Computed values

We ran r2SCAN with spin–orbit coupling on orthorhombic MnCu₄Al in Cmmm, orthorhombic and found that its Mn orbital magnetic moment (spin quantization axis along b) is 0.013 Bohr magnetons and its Mn orbital magnetic moment (spin quantization axis along c) is 0.009 Bohr magnetons.
When tetragonal CaMnNiAs₂ in I4̄m2, tetragonal is calculated with r2SCAN with spin–orbit coupling, the Mn orbital magnetic moment (spin quantization axis along c) is 0.015 Bohr magnetons, the As orbital magnetic moment (spin quantization axis along c) is 0.001 Bohr magnetons, the Mn orbital moment for magnetization along the a axis is 0.017 Bohr magnetons and the As orbital moment for magnetization along the a axis is 0.003 Bohr magnetons.
When tetragonal LaMnCoGe₂ in I4̄m2, tetragonal is calculated with r2SCAN with spin–orbit coupling, the Mn orbital magnetic moment (spin quantization axis along c) is 0.008 Bohr magnetons and the Mn orbital moment for magnetization along the a axis is 0.014 Bohr magnetons.
We ran r2SCAN with spin–orbit coupling on AlB2-type MnB2 in P6/mmm and found that its Mn orbital magnetic moment (spin quantization axis along c) is 0.010 Bohr magnetons and its Mn orbital moment for magnetization along the a axis is -0.002 Bohr magnetons.
When tetragonal Sc₂ZrTiO in P4/mmm, tetragonal is calculated with r2SCAN with spin–orbit coupling, the Zr orbital magnetic moment (spin quantization axis along c) is -0.012 Bohr magnetons, the Ti orbital magnetic moment (spin quantization axis along c) is -0.020 Bohr magnetons and the Ti orbital moment for magnetization along the a axis is -0.015 Bohr magnetons.
When Ba6ZnRu2O12 in C2/m is calculated with r2SCAN with spin–orbit coupling, the ruthenium orbital moment m_orb for the [1 0 0.11] spin direction is -0.010 Bohr magnetons and the Ru orbital magnetic moment (spin quantization axis along b) is -0.008 Bohr magnetons.
We ran r2SCAN with spin–orbit coupling on orthorhombic MnPd₁₄Zn in Amm2, orthorhombic and found that its Mn orbital magnetic moment (spin quantization axis along b) is 0.018 Bohr magnetons and its Mn orbital magnetic moment (spin quantization axis along c) is 0.016 Bohr magnetons.
We ran r2SCAN with spin–orbit coupling on tetragonal Sc₂MnRu₅B₂ in P4/mbm, tetragonal and found that its Mn orbital magnetic moment (spin quantization axis along c) is 0.018 Bohr magnetons, its B orbital magnetic moment (spin quantization axis along c) is -0.001 Bohr magnetons, its Mn orbital moment for magnetization along the a axis is 0.022 Bohr magnetons and its B orbital moment for magnetization along the a axis is -0.002 Bohr magnetons.
We ran r2SCAN with spin–orbit coupling on tetragonal Fe₂Zn in I4/mmm, tetragonal and found that its Fe orbital magnetic moment (spin quantization axis along c) is 0.056 Bohr magnetons, its Zn orbital magnetic moment (spin quantization axis along c) is -0.002 Bohr magnetons, its Fe orbital moment for magnetization along the a axis is 0.053 Bohr magnetons and its Zn orbital moment for magnetization along the a axis is -0.002 Bohr magnetons.
We ran r2SCAN with spin–orbit coupling on tetragonal ScMnRu₂ in P4/mmm, tetragonal and found that its Sc orbital magnetic moment (spin quantization axis along c) is 0.003 Bohr magnetons, its Ru orbital magnetic moment (spin quantization axis along c) is 0.052 Bohr magnetons, its Sc orbital moment for magnetization along the a axis is 0.003 Bohr magnetons, its Mn orbital moment for magnetization along the a axis is 0.026 Bohr magnetons and its Ru orbital moment for magnetization along the a axis is 0.040 Bohr magnetons.
We ran r2SCAN with spin–orbit coupling on monoclinic Tl₂Mn₃S₆ in C2/m, monoclinic and found that its thallium orbital moment m_orb for the [0.04 0 1] spin direction is -0.023 Bohr magnetons and its Tl orbital magnetic moment (spin quantization axis along b) is -0.022 Bohr magnetons.
We ran r2SCAN with spin–orbit coupling on Fe3Rh4Si in I4/mmm and found that its Rh orbital magnetic moment (spin quantization axis along c) is 0.035 Bohr magnetons and its Rh orbital moment for magnetization along the a axis is 0.036 Bohr magnetons.
We ran r2SCAN with spin–orbit coupling on double perovskite Ba₂LuRuO₆ and found that its Ru orbital magnetic moment (spin quantization axis along c) is -0.022 Bohr magnetons and its Ru orbital moment for magnetization along the a axis is -0.020 Bohr magnetons.
We ran r2SCAN with spin–orbit coupling on hexagonal CaFe₆Ge₆ in P6/mmm, hexagonal and found that its Fe orbital magnetic moment (spin quantization axis along c) is 0.058 Bohr magnetons and its Fe orbital moment for magnetization along the a axis is 0.058 Bohr magnetons.
We ran r2SCAN with spin–orbit coupling on cubic HfMoMn₄ in F4̄3m, cubic and found that its Mn orbital magnetic moment (spin quantization axis along b) is 0.002 Bohr magnetons and its Mn orbital magnetic moment (spin quantization axis along c) is -0.002 Bohr magnetons.
When orthorhombic Ni₅Pt₆Ga in Immm, orthorhombic is calculated with r2SCAN with spin–orbit coupling, the Ga orbital moment for magnetization along the a axis is -0.004 Bohr magnetons and the Ga orbital magnetic moment (spin quantization axis along c) is -0.004 Bohr magnetons.
We ran r2SCAN with spin–orbit coupling on Mn2ZnGa in P4/mmm and found that its Mn orbital magnetic moment (spin quantization axis along c) is 0.010 Bohr magnetons and its Mn orbital moment for magnetization along the a axis is 0.010 Bohr magnetons.
When hexagonal TiFe₆Ge₆ in P6/mmm, hexagonal is calculated with r2SCAN with spin–orbit coupling, the Fe orbital magnetic moment (spin quantization axis along c) is 0.053 Bohr magnetons and the Fe orbital moment for magnetization along the a axis is 0.054 Bohr magnetons.
When monoclinic CrVTe₄ in C2/m, monoclinic is calculated with r2SCAN with spin–orbit coupling, the chromium orbital moment m_orb for the [−0.04 0 1] spin direction is 0.018 Bohr magnetons, the vanadium orbital moment m_orb for the [−0.04 0 1] spin direction is -0.040 Bohr magnetons and the Cr orbital magnetic moment (spin quantization axis along b) is 0.020 Bohr magnetons.
When Ti2MnCoPt2Al2 in P-4m2 is calculated with r2SCAN with spin–orbit coupling, the Co orbital magnetic moment (spin quantization axis along c) is 0.032 Bohr magnetons and the Co orbital moment for magnetization along the a axis is 0.033 Bohr magnetons.
When monoclinic Ni₄AuGa in C2/m, monoclinic is calculated with r2SCAN with spin–orbit coupling, the Au orbital moment for magnetization along [403] is 0.015 Bohr magnetons.
When rhombohedral Mg₂Al₃MoS₈ in R3̄m, rhombohedral is calculated with r2SCAN with spin–orbit coupling, the Mo orbital magnetic moment (spin quantization axis along c) is -0.035 Bohr magnetons and the Mo orbital moment for magnetization along the a axis is -0.036 Bohr magnetons.
We ran r2SCAN with spin–orbit coupling on tetragonal TiMnRu₂ in P4/mmm, tetragonal and found that its Mn orbital magnetic moment (spin quantization axis along c) is 0.031 Bohr magnetons, its Ru orbital magnetic moment (spin quantization axis along c) is 0.019 Bohr magnetons, its Mn orbital moment for magnetization along the a axis is 0.028 Bohr magnetons and its Ru orbital moment for magnetization along the a axis is 0.020 Bohr magnetons.
When rhombohedral LaY₃Co₈ in R3m, rhombohedral is calculated with r2SCAN with spin–orbit coupling, the La orbital magnetic moment (spin quantization axis along c) is -0.023 Bohr magnetons and the La orbital moment for magnetization along the a axis is -0.019 Bohr magnetons.
We ran r2SCAN with spin–orbit coupling on tetragonal CsMnP in P4/nmm, tetragonal and found that its Mn orbital magnetic moment (spin quantization axis along c) is 0.007 Bohr magnetons and its Mn orbital moment for magnetization along the a axis is 0.006 Bohr magnetons.
We ran r2SCAN with spin–orbit coupling on tetragonal FeCoGa₂ in I4/mmm, tetragonal and found that its Fe orbital magnetic moment (spin quantization axis along c) is 0.041 Bohr magnetons, its Co orbital magnetic moment (spin quantization axis along c) is 0.038 Bohr magnetons, its Fe orbital moment for magnetization along the a axis is 0.050 Bohr magnetons and its Co orbital moment for magnetization along the a axis is 0.046 Bohr magnetons.
We ran r2SCAN with spin–orbit coupling on rhombohedral K₂PbMnBr₆ in R3̄, rhombohedral and found that its manganese orbital moment m_orb for the [1 −0.61 −0.20] spin direction is 0.014 Bohr magnetons and its manganese orbital moment m_orb for the [1 0.83 0.34] spin direction is 0.014 Bohr magnetons.
When tetragonal BaMnRhAs₂ in I4̄m2, tetragonal is calculated with r2SCAN with spin–orbit coupling, the manganese orbital moment m_orb for the [−0.30 0 1] spin direction is 0.009 Bohr magnetons, the arsenic orbital moment m_orb for the [−0.30 0 1] spin direction is 0.002 Bohr magnetons, the Mn orbital magnetic moment (spin quantization axis along b) is 0.020 Bohr magnetons and the As orbital magnetic moment (spin quantization axis along b) is 0.006 Bohr magnetons.
We ran r2SCAN with spin–orbit coupling on FeNi2GaN in P4/mmm and found that its Fe orbital magnetic moment (spin quantization axis along c) is 0.043 Bohr magnetons, its Ga orbital magnetic moment (spin quantization axis along c) is -0.003 Bohr magnetons and its Fe orbital moment for magnetization along the a axis is 0.011 Bohr magnetons.
We ran r2SCAN with spin–orbit coupling on tetragonal NbFe₂Ni in P4/mmm, tetragonal and found that its Nb orbital magnetic moment (spin quantization axis along c) is -0.007 Bohr magnetons, its Fe orbital magnetic moment (spin quantization axis along c) is 0.050 Bohr magnetons, its Ni orbital magnetic moment (spin quantization axis along c) is 0.013 Bohr magnetons and its Fe orbital moment for magnetization along the a axis is 0.044 Bohr magnetons.
When NiPt in I41/amd is calculated with r2SCAN with spin–orbit coupling, the Ni orbital magnetic moment (spin quantization axis along c) is 0.007 Bohr magnetons, the Pt orbital magnetic moment (spin quantization axis along c) is 0.113 Bohr magnetons, the Ni orbital moment for magnetization along the a axis is 0.004 Bohr magnetons and the Pt orbital moment for magnetization along the a axis is 0.125 Bohr magnetons.
When orthorhombic FeNi₈Ge₂ in Immm, orthorhombic is calculated with r2SCAN with spin–orbit coupling, the Fe orbital moment for magnetization along the a axis is 0.052 Bohr magnetons and the Fe orbital magnetic moment (spin quantization axis along b) is 0.051 Bohr magnetons.